Relaxed structures from a DFT study of Ta(CH3O)2(NH2) adsorbed on N-terminated ε-TaN(10-11)

They can include metastable forms and reference structures, such as a clean host or a free molecule. Learned potentials proposed many of the starting structures, and made any amorphous part.

A slab (C2H8N49O2Ta49), relaxed in rev-vdW-DF2 with the first 56 atoms held:
110
Lattice="10.7408 0 0 0 10.4199 0 0 0 27.5" pbc="T T F"
N 3.712 1.023 6
N 9.083 3.628 6
N 3.712 6.233 6
N 9.083 8.838 6
Ta 5.541 0 6.553
Ta 0.17 2.605 6.553
Ta 5.541 5.21 6.553
Ta 0.17 7.815 6.553
Ta 2.224 0 6.961
N 7.594 0.559 6.961
Ta 7.594 2.605 6.961
N 2.224 3.164 6.961
Ta 2.224 5.21 6.961
N 7.594 5.769 6.961
Ta 7.594 7.815 6.961
N 2.224 8.374 6.961
Ta 9.648 0 7.369
Ta 4.277 2.605 7.369
Ta 9.648 5.21 7.369
Ta 4.277 7.815 7.369
N 0.735 1.023 7.922
N 6.106 3.628 7.922
N 0.735 6.233 7.922
N 6.106 8.838 7.922
N 5.292 1.023 8.447
N 10.662 3.628 8.447
N 5.292 6.233 8.447
N 10.662 8.838 8.447
Ta 7.12 0 9
Ta 1.75 2.605 9
Ta 7.12 5.21 9
Ta 1.75 7.815 9
Ta 3.803 0 9.408
N 9.174 0.559 9.408
Ta 9.174 2.605 9.408
N 3.803 3.164 9.408
Ta 3.803 5.21 9.408
N 9.174 5.769 9.408
Ta 9.174 7.815 9.408
N 3.803 8.374 9.408
Ta 0.486 0 9.816
Ta 5.857 2.605 9.816
Ta 0.486 5.21 9.816
Ta 5.857 7.815 9.816
N 2.315 1.023 10.369
N 7.685 3.628 10.369
N 2.315 6.233 10.369
N 7.685 8.838 10.369
N 6.872 1.023 10.894
N 1.501 3.628 10.894
N 6.872 6.233 10.894
N 1.501 8.838 10.894
Ta 8.7 0 11.447
Ta 3.33 2.605 11.447
Ta 8.7 5.21 11.447
Ta 3.33 7.815 11.447
N 0.008 0.546 11.848
Ta 0.028 7.79 11.849
Ta 0.011 2.591 11.855
N 5.378 3.162 11.86
Ta 5.392 5.2 11.856
N 0.016 5.751 11.857
N 5.384 8.37 11.86
Ta 5.398 10.41 11.859
Ta 7.43 2.6 12.292
Ta 2.069 5.214 12.262
Ta 7.442 7.818 12.264
Ta 2.061 10.414 12.257
N 3.899 1.022 12.792
N 9.259 3.621 12.81
N 3.902 6.234 12.79
N 9.286 8.825 12.787
N 8.429 0.989 13.342
N 8.426 6.223 13.314
N 3.052 8.826 13.324
N 3.023 3.608 13.377
Ta 4.903 2.612 13.902
Ta 10.356 5.2 13.931
Ta 4.961 7.82 13.944
Ta 10.348 10.407 13.922
N 1.625 0.535 14.334
Ta 1.478 2.555 14.255
Ta 6.888 5.275 14.258
N 1.621 5.801 14.323
Ta 1.518 7.818 14.274
N 7.022 8.378 14.337
Ta 6.91 10.393 14.304
N 6.956 3.229 14.399
Ta 3.699 0.021 14.583
Ta 3.669 5.287 14.614
Ta 9.102 7.841 14.596
Ta 9.087 2.559 14.678
N 0.052 3.576 15.142
N 5.39 6.196 15.169
N 0.012 8.775 15.169
N 5.346 0.986 15.276
N 4.604 3.598 15.992
Ta 6.551 2.259 16.267
H 5.055 4.373 16.507
H 3.89 3.158 16.584
O 8.49 2.807 16.678
H 10.188 3.382 17.68
C 9.3 2.759 17.857
O 6.295 1.704 18.066
H 9.609 1.721 18.055
H 8.723 3.148 18.708
H 5.69 0.224 19.357
C 6.169 1.216 19.372
H 7.159 1.123 19.848
H 5.55 1.899 19.978

A slab (C2H8N49O2Ta49), relaxed in rev-vdW-DF2 with the first 56 atoms held:
110
Lattice="10.7408 0 0 0 10.4199 0 0 0 27.5" pbc="T T F"
N 3.712 1.023 6
N 9.083 3.628 6
N 3.712 6.233 6
N 9.083 8.838 6
Ta 5.541 0 6.553
Ta 0.17 2.605 6.553
Ta 5.541 5.21 6.553
Ta 0.17 7.815 6.553
Ta 2.224 0 6.961
N 7.594 0.559 6.961
Ta 7.594 2.605 6.961
N 2.224 3.164 6.961
Ta 2.224 5.21 6.961
N 7.594 5.769 6.961
Ta 7.594 7.815 6.961
N 2.224 8.374 6.961
Ta 9.648 0 7.369
Ta 4.277 2.605 7.369
Ta 9.648 5.21 7.369
Ta 4.277 7.815 7.369
N 0.735 1.023 7.922
N 6.106 3.628 7.922
N 0.735 6.233 7.922
N 6.106 8.838 7.922
N 5.292 1.023 8.447
N 10.662 3.628 8.447
N 5.292 6.233 8.447
N 10.662 8.838 8.447
Ta 7.12 0 9
Ta 1.75 2.605 9
Ta 7.12 5.21 9
Ta 1.75 7.815 9
Ta 3.803 0 9.408
N 9.174 0.559 9.408
Ta 9.174 2.605 9.408
N 3.803 3.164 9.408
Ta 3.803 5.21 9.408
N 9.174 5.769 9.408
Ta 9.174 7.815 9.408
N 3.803 8.374 9.408
Ta 0.486 0 9.816
Ta 5.857 2.605 9.816
Ta 0.486 5.21 9.816
Ta 5.857 7.815 9.816
N 2.315 1.023 10.369
N 7.685 3.628 10.369
N 2.315 6.233 10.369
N 7.685 8.838 10.369
N 6.872 1.023 10.894
N 1.501 3.628 10.894
N 6.872 6.233 10.894
N 1.501 8.838 10.894
Ta 8.7 0 11.447
Ta 3.33 2.605 11.447
Ta 8.7 5.21 11.447
Ta 3.33 7.815 11.447
N 0.01 0.543 11.844
Ta 0.021 2.586 11.849
N 5.396 3.182 11.838
Ta 5.392 0.001 11.857
Ta 5.387 5.211 11.85
N 0.006 5.752 11.863
Ta 0.025 7.789 11.851
N 5.386 8.377 11.855
Ta 7.451 2.599 12.274
Ta 2.057 5.215 12.267
Ta 7.44 7.806 12.272
Ta 2.066 10.41 12.261
N 3.893 1.03 12.787
N 9.28 3.614 12.8
N 3.894 6.238 12.803
N 9.281 8.821 12.789
N 8.438 0.976 13.347
N 3.035 3.622 13.336
N 3.058 8.833 13.343
N 8.378 6.186 13.355
Ta 4.913 2.663 13.874
Ta 10.338 5.191 13.945
Ta 4.978 7.849 13.937
Ta 10.365 10.404 13.91
Ta 6.889 0.005 14.287
N 1.638 0.555 14.337
Ta 1.497 2.575 14.252
N 6.99 3.158 14.282
N 1.621 5.8 14.319
Ta 1.506 7.811 14.269
N 7.024 8.416 14.33
Ta 6.892 5.212 14.422
Ta 3.725 0.077 14.586
Ta 3.708 5.267 14.599
Ta 9.098 7.832 14.598
Ta 9.1 2.541 14.686
N 0.053 3.563 15.142
N 5.309 6.264 15.167
N 0.009 8.774 15.16
N 5.383 1.08 15.261
Ta 6.507 2.479 16.281
N 6.798 4.597 16.625
O 8.591 2.588 16.685
H 6.044 5.172 17.005
H 7.665 4.847 17.109
H 9.65 4.187 17.534
C 9.277 3.183 17.795
O 6.053 1.659 17.932
H 4.909 10.362 17.889
H 10.143 2.55 18.037
C 5.376 0.635 18.613
H 8.598 3.226 18.66
H 6.082 0.066 19.24
H 4.592 1.063 19.258

A slab (C2H8N49O2Ta49), relaxed in rev-vdW-DF2 with the first 56 atoms held:
110
Lattice="10.7408 0 0 0 10.4199 0 0 0 27.5" pbc="T T F"
N 3.712 1.023 6
N 9.083 3.628 6
N 3.712 6.233 6
N 9.083 8.838 6
Ta 5.541 0 6.553
Ta 0.17 2.605 6.553
Ta 5.541 5.21 6.553
Ta 0.17 7.815 6.553
Ta 2.224 0 6.961
N 7.594 0.559 6.961
Ta 7.594 2.605 6.961
N 2.224 3.164 6.961
Ta 2.224 5.21 6.961
N 7.594 5.769 6.961
Ta 7.594 7.815 6.961
N 2.224 8.374 6.961
Ta 9.648 0 7.369
Ta 4.277 2.605 7.369
Ta 9.648 5.21 7.369
Ta 4.277 7.815 7.369
N 0.735 1.023 7.922
N 6.106 3.628 7.922
N 0.735 6.233 7.922
N 6.106 8.838 7.922
N 5.292 1.023 8.447
N 10.662 3.628 8.447
N 5.292 6.233 8.447
N 10.662 8.838 8.447
Ta 7.12 0 9
Ta 1.75 2.605 9
Ta 7.12 5.21 9
Ta 1.75 7.815 9
Ta 3.803 0 9.408
N 9.174 0.559 9.408
Ta 9.174 2.605 9.408
N 3.803 3.164 9.408
Ta 3.803 5.21 9.408
N 9.174 5.769 9.408
Ta 9.174 7.815 9.408
N 3.803 8.374 9.408
Ta 0.486 0 9.816
Ta 5.857 2.605 9.816
Ta 0.486 5.21 9.816
Ta 5.857 7.815 9.816
N 2.315 1.023 10.369
N 7.685 3.628 10.369
N 2.315 6.233 10.369
N 7.685 8.838 10.369
N 6.872 1.023 10.894
N 1.501 3.628 10.894
N 6.872 6.233 10.894
N 1.501 8.838 10.894
Ta 8.7 0 11.447
Ta 3.33 2.605 11.447
Ta 8.7 5.21 11.447
Ta 3.33 7.815 11.447
Ta 5.391 5.194 11.85
N 0.016 5.785 11.815
N 0.012 0.556 11.869
Ta 0.019 2.596 11.865
N 5.379 3.153 11.855
Ta 0.014 7.815 11.859
N 5.389 8.367 11.865
Ta 5.391 10.407 11.851
Ta 2.065 0 12.267
Ta 7.438 2.597 12.265
Ta 2.07 5.201 12.255
Ta 7.448 7.827 12.275
N 3.899 1.016 12.79
N 9.268 3.628 12.816
N 3.911 6.231 12.795
N 9.266 8.845 12.817
N 3.029 3.591 13.344
N 8.408 6.211 13.338
N 3.049 8.82 13.329
N 8.418 1.007 13.367
Ta 4.944 2.614 13.927
Ta 10.337 5.218 13.864
Ta 4.981 7.834 13.942
Ta 10.342 10.412 13.949
Ta 6.858 0.002 14.275
N 1.622 0.597 14.321
Ta 1.475 2.608 14.301
N 6.954 3.177 14.28
Ta 6.862 5.183 14.261
N 1.631 5.784 14.286
Ta 1.523 7.798 14.259
N 7.003 8.419 14.317
Ta 3.717 0.032 14.597
Ta 3.717 5.238 14.594
Ta 9.009 2.637 14.667
Ta 9.102 7.769 14.672
N 5.364 0.983 15.168
N 5.381 6.168 15.161
N 0.03 8.754 15.162
N 0.027 3.65 15.331
Ta 9.696 5.008 16.481
O 8.529 6.748 16.483
N 8.525 3.209 16.755
H 7.513 3.229 16.918
H 2.323 4.836 17.019
H 6.631 7.335 17.086
H 8.937 2.573 17.449
H 2.163 6.597 17.411
C 7.643 7.26 17.51
O 0.432 5.471 17.564
C 1.832 5.582 17.684
H 8.006 8.248 17.829
H 7.638 6.573 18.37
H 2.13 5.364 18.721

A slab (C2H8N49O2Ta49), relaxed in rev-vdW-DF2 with the first 56 atoms held:
110
Lattice="10.7408 0 0 0 10.4199 0 0 0 27.5" pbc="T T F"
N 3.712 1.023 6
N 9.083 3.628 6
N 3.712 6.233 6
N 9.083 8.838 6
Ta 5.541 0 6.553
Ta 0.17 2.605 6.553
Ta 5.541 5.21 6.553
Ta 0.17 7.815 6.553
Ta 2.224 0 6.961
N 7.594 0.559 6.961
Ta 7.594 2.605 6.961
N 2.224 3.164 6.961
Ta 2.224 5.21 6.961
N 7.594 5.769 6.961
Ta 7.594 7.815 6.961
N 2.224 8.374 6.961
Ta 9.648 0 7.369
Ta 4.277 2.605 7.369
Ta 9.648 5.21 7.369
Ta 4.277 7.815 7.369
N 0.735 1.023 7.922
N 6.106 3.628 7.922
N 0.735 6.233 7.922
N 6.106 8.838 7.922
N 5.292 1.023 8.447
N 10.662 3.628 8.447
N 5.292 6.233 8.447
N 10.662 8.838 8.447
Ta 7.12 0 9
Ta 1.75 2.605 9
Ta 7.12 5.21 9
Ta 1.75 7.815 9
Ta 3.803 0 9.408
N 9.174 0.559 9.408
Ta 9.174 2.605 9.408
N 3.803 3.164 9.408
Ta 3.803 5.21 9.408
N 9.174 5.769 9.408
Ta 9.174 7.815 9.408
N 3.803 8.374 9.408
Ta 0.486 0 9.816
Ta 5.857 2.605 9.816
Ta 0.486 5.21 9.816
Ta 5.857 7.815 9.816
N 2.315 1.023 10.369
N 7.685 3.628 10.369
N 2.315 6.233 10.369
N 7.685 8.838 10.369
N 6.872 1.023 10.894
N 1.501 3.628 10.894
N 6.872 6.233 10.894
N 1.501 8.838 10.894
Ta 8.7 0 11.447
Ta 3.33 2.605 11.447
Ta 8.7 5.21 11.447
Ta 3.33 7.815 11.447
N 5.381 3.148 11.845
Ta 5.39 5.192 11.848
N 0.026 5.784 11.838
N 0.016 0.563 11.853
Ta 0.021 2.605 11.857
Ta 0.02 7.814 11.853
N 5.377 8.358 11.861
Ta 5.395 10.394 11.851
Ta 7.435 2.596 12.261
Ta 2.081 5.204 12.278
Ta 7.429 7.82 12.265
Ta 2.069 10.412 12.273
N 3.91 1.005 12.789
N 9.262 3.634 12.786
N 3.907 6.224 12.799
N 9.269 8.842 12.801
N 8.425 1.016 13.341
N 3.063 3.579 13.343
N 8.406 6.227 13.336
N 3.007 8.789 13.365
Ta 10.349 0.035 13.932
Ta 4.992 2.591 13.914
Ta 10.283 5.265 13.871
Ta 4.979 7.795 13.939
N 1.654 0.604 14.333
Ta 1.519 2.611 14.3
N 7.009 3.161 14.337
Ta 6.866 5.181 14.25
N 1.63 5.757 14.304
N 6.995 8.405 14.318
Ta 6.875 10.417 14.269
Ta 1.507 7.824 14.421
Ta 3.729 0.019 14.596
Ta 9.094 2.678 14.585
Ta 9.078 7.873 14.596
Ta 3.735 5.126 14.681
N 5.42 6.17 15.135
N 5.38 0.962 15.164
N 10.694 8.868 15.161
N 10.739 3.68 15.27
Ta 1.109 5.068 16.288
O 1.516 7.133 16.521
N 3.21 5.132 16.785
H 3.589 4.298 17.239
H 3.535 5.974 17.277
C 1.007 7.866 17.633
H 10.644 7.875 17.632
H 1.359 8.907 17.582
H 9.721 3.026 18.049
O 0.429 4.491 17.962
H 1.365 7.398 18.565
C 10.225 3.762 18.701
H 9.467 4.442 19.122
H 10.721 3.224 19.525

A slab (C2H8N49O2Ta49), relaxed in rev-vdW-DF2 with the first 56 atoms held:
110
Lattice="10.7408 0 0 0 10.4199 0 0 0 27.5" pbc="T T F"
N 3.712 1.023 6
N 9.083 3.628 6
N 3.712 6.233 6
N 9.083 8.838 6
Ta 5.541 0 6.553
Ta 0.17 2.605 6.553
Ta 5.541 5.21 6.553
Ta 0.17 7.815 6.553
Ta 2.224 0 6.961
N 7.594 0.559 6.961
Ta 7.594 2.605 6.961
N 2.224 3.164 6.961
Ta 2.224 5.21 6.961
N 7.594 5.769 6.961
Ta 7.594 7.815 6.961
N 2.224 8.374 6.961
Ta 9.648 0 7.369
Ta 4.277 2.605 7.369
Ta 9.648 5.21 7.369
Ta 4.277 7.815 7.369
N 0.735 1.023 7.922
N 6.106 3.628 7.922
N 0.735 6.233 7.922
N 6.106 8.838 7.922
N 5.292 1.023 8.447
N 10.662 3.628 8.447
N 5.292 6.233 8.447
N 10.662 8.838 8.447
Ta 7.12 0 9
Ta 1.75 2.605 9
Ta 7.12 5.21 9
Ta 1.75 7.815 9
Ta 3.803 0 9.408
N 9.174 0.559 9.408
Ta 9.174 2.605 9.408
N 3.803 3.164 9.408
Ta 3.803 5.21 9.408
N 9.174 5.769 9.408
Ta 9.174 7.815 9.408
N 3.803 8.374 9.408
Ta 0.486 0 9.816
Ta 5.857 2.605 9.816
Ta 0.486 5.21 9.816
Ta 5.857 7.815 9.816
N 2.315 1.023 10.369
N 7.685 3.628 10.369
N 2.315 6.233 10.369
N 7.685 8.838 10.369
N 6.872 1.023 10.894
N 1.501 3.628 10.894
N 6.872 6.233 10.894
N 1.501 8.838 10.894
Ta 8.7 0 11.447
Ta 3.33 2.605 11.447
Ta 8.7 5.21 11.447
Ta 3.33 7.815 11.447
Ta 0.014 7.803 11.847
N 5.386 8.386 11.819
Ta 5.386 0 11.854
N 0.017 0.552 11.861
Ta 0.02 2.591 11.852
N 5.383 3.161 11.868
Ta 5.388 5.203 11.864
N 0.009 5.763 11.855
Ta 2.082 0.014 12.276
Ta 7.434 2.607 12.268
Ta 2.069 5.2 12.263
Ta 7.441 7.805 12.258
N 3.898 1.03 12.81
N 9.269 3.622 12.79
N 3.897 6.228 12.817
N 9.282 8.835 12.795
N 8.416 1.005 13.335
N 8.393 6.192 13.347
N 3.039 8.822 13.324
N 3.045 3.604 13.361
Ta 10.354 0.009 13.94
Ta 4.974 2.592 13.945
Ta 10.316 5.222 13.922
Ta 4.965 7.832 13.869
N 1.632 0.594 14.317
Ta 1.487 2.6 14.274
N 6.993 3.218 14.321
Ta 6.827 5.228 14.3
N 1.584 5.782 14.277
Ta 1.528 7.787 14.287
N 7.003 8.387 14.289
Ta 6.884 10.399 14.254
Ta 9.087 2.64 14.597
Ta 9.1 7.846 14.603
Ta 3.645 5.229 14.672
Ta 3.718 10.36 14.689
N 5.401 0.939 15.155
N 10.733 3.588 15.166
N 0.02 8.776 15.162
N 5.349 6.281 15.284
Ta 4.128 7.587 16.489
O 3.231 5.757 16.71
N 3.342 9.605 16.747
H 1.168 5.533 16.958
H 2.344 9.67 16.978
H 7.45 7.31 17.056
C 2.102 5.393 17.522
H 3.874 10.135 17.45
O 5.586 7.991 17.634
H 7.366 9.043 17.559
H 2.205 4.334 17.798
C 6.988 8.028 17.767
H 2.094 6.019 18.43
H 7.268 7.736 18.791
